According to DFT (r2SCAN), Ti4SbN2S [P-6m2] has a colour parameter L* of 79, an a* coordinate in CIELAB color space of 0.00, a CIE b* of 4 and a C* of 4.
According to r2SCAN+rVV10, orthorhombic HfSe5 [Cmcm] has a colour parameter L* of 74, an a* coordinate in CIELAB color space of 0.00, a CIE b* of 7 and a C* of 7.
At the DFT (r2SCAN) level, monoclinic HfGa2Al6 [C2/m] shows a colour parameter L* of 89, an a* coordinate in CIELAB color space of 0.00, a CIE b* of -1 and a C* of 1.
At the DFT (r2SCAN) level, tetragonal Ru5AlGe4 [P4/mmm] shows a colour parameter L* of 72, an a* coordinate in CIELAB color space of 0.00, a CIE b* of -6 and a C* of 6.
At the DFT (r2SCAN) level, PrOs4Sb12 [Im-3] shows a colour parameter L* of 74, an a* coordinate in CIELAB color space of 0.00, a CIE b* of -4 and a C* of 4.
At the DFT (r2SCAN) level, tetragonal Co2MoGa [P4/mmm] shows a colour parameter L* of 77, an a* coordinate in CIELAB color space of 2, a CIE b* of -4 and a C* of 5.
According to r2SCAN+rVV10, TiCuBi [Pmma] has a colour parameter L* of 76, an a* coordinate in CIELAB color space of 2, a CIE b* of -1 and a C* of 2.
At the DFT (r2SCAN) level, TiRh2 [Pnma] shows a colour parameter L* of 80, an a* coordinate in CIELAB color space of 1, a CIE b* of -2 and a C* of 3.